Calculated properties

compound & symmetry & system & theory & volume [Å³/atom] \\
\hline
WMoSe6 & P4/mmm & - & r2SCAN & 29.7 \\
Au4N3Br2Cl & No. 5 & +1.5% strain applied along the [100] axis & PBE & 20.9 \\
Mn3RhN & Pm-3m & at 3 GPa & LDA & 9.9 \\
W2NbS4Se2 & Cm & - & PBE+D3(BJ) & 18.5 \\